First-principles data

1. monoclinic hafnia, v(O)–Sn(Hf), charge -1, spin 1/2, on the O site with 3 Hf at a mean 2.08 Å, about C1 symmetry, nucleus: O with 3 Hf at 2.07 to 2.18 Å, 2.53 Å from the atom with the most spin: DFT-HSE06 ¹⁷O Fermi contact term -30.7 MHz, ¹⁷O axial hyperfine parameter b with A∥ = a + 2b -2.74 MHz, ¹⁷O quadrupole coupling constant -1.17 MHz, EFG asymmetry parameter η 0.30, spin-up minus spin-down electron count in the atom's Voronoi cell 0.032 electrons, spin-up minus spin-down s occupation in the atom's PAW sphere 0.003 electrons
2. monoclinic ZrO2 in P21/c, F on O's site, charge 0, spin 1/2, on the O site with 3 Zr at a mean 2.09 Å, about C1 symmetry, nucleus: O with 4 Zr at 2.14 to 2.29 Å, 2.14 Å from the atom with the most spin: DFT-HSE06 ¹⁷O Fermi contact term 0.40 MHz, ¹⁷O axial hyperfine parameter b with A∥ = a + 2b -6.44 MHz, ¹⁷O quadrupole coupling constant 0.39 MHz, EFG asymmetry parameter η 0.57, spin-up minus spin-down electron count in the atom's Voronoi cell 0.075 electrons, p contribution to the site's PAW-sphere spin magnetisation 0.016 electrons
3. monoclinic IGZO (InGaZnO4) in P2/m, #10, Li(Zn)–F(O), Ga and Zn ordered in rows, charge +2, spin 1, on the O site with 3 In and 1 Zn at a mean 2.12 Å, about C1 symmetry, nucleus: O with 2 Ga at 1.86 to 2.11 Å and 2 Zn at 2.04 to 2.05 Å, 2.65 Å from the atom with the most spin: DD-PBE0 on HSE06 geometries ¹⁷O Fermi contact term -2.54 MHz, ¹⁷O axial hyperfine parameter b with A∥ = a + 2b -4.98 MHz, ¹⁷O quadrupole coupling constant -2.84 MHz, spin-up minus spin-down electron count in the atom's Voronoi cell 0.053 electrons
4. α-quartz SiO2 in P3221, interstitial Si, charge +1, spin 1/2, about C1 symmetry, nucleus: O with 2 Si at 1.61 to 1.63 Å, part of the defect, 5.36 Å from the atom with the most spin: DD-PBE0 on HSE06 geometries (remark: the state is in doubt) ¹⁷O Fermi contact term -0.14 MHz, ¹⁷O axial hyperfine parameter b with A∥ = a + 2b -0.10 MHz, ¹⁷O quadrupole coupling constant -4.83 MHz, spin-up minus spin-down electron count in the atom's Voronoi cell 0.000 electrons
5. HfZrO4 in Pc, La on Zr's site, polar orthorhombic phase, Hf and Zr in alternate (001) planes, charge 0, spin 1/2, about C1 symmetry, nucleus: O with 1 Hf at 2.08 Å, 1 O at 2.08 Å, 1 Zr at 2.12 Å and 1 La at 2.32 Å, with the most spin: r2SCAN on HSE06 geometries (remark: a lower, rearranged state exists; in a test radical the isotropic part was over 25% off the all-electron value) ¹⁷O Fermi contact term -82.7 MHz, ¹⁷O axial hyperfine parameter b with A∥ = a + 2b -81.5 MHz
6. alpha-aluminum oxide, v(O)–v(O), charge -1, spin 1/2, about Ci symmetry, nucleus: O with 4 Al at 1.84 to 1.99 Å, 3.97 Å from the atom with the most spin, mean of 2 alike: r2SCAN on HSE06 geometries (remark: in a test radical the isotropic part was over 25% off the all-electron value) ¹⁷O Fermi contact term -45.3 MHz, ¹⁷O axial hyperfine parameter b with A∥ = a + 2b -3.04 MHz
7. wurtzite ZnO in P63mc, Si on Zn's site next to a vacancy of Zn, charge +2, spin 1, about Cs symmetry, nucleus: O with 3 Zn at 2.00 to 2.01 Å, with the most spin, mean of 2 alike: r2SCAN on HSE06 geometries (remark: in a test radical the isotropic part was over 25% off the all-electron value) ¹⁷O Fermi contact term -36.0 MHz, ¹⁷O axial hyperfine parameter b with A∥ = a + 2b -42.8 MHz
8. bixbyite In2O3 in Ia-3, interstitial O, charge -1, spin 1/2, about C1 symmetry, nucleus: O with 4 In at 2.15 to 2.43 Å and 1 O at 2.23 Å, part of the defect and with the most spin: DFT-HSE06 (remark: this charge is never the stable one) ¹⁷O Fermi contact term -40.7 MHz, ¹⁷O axial hyperfine parameter b with A∥ = a + 2b -104 MHz, ¹⁷O quadrupole coupling constant -12.3 MHz, EFG asymmetry parameter η 0.17, spin-up minus spin-down electron count in the atom's Voronoi cell 0.664 electrons, spin-up minus spin-down s occupation in the atom's PAW sphere 0.010 electrons